formula, space group, system, functional, ionisation energy [eV]
Ba2CoUO6, Fm-3m, "(111) surface, ending in half a plane of Co over BaO3, from the bulk band edges", r²SCAN+U, 4.46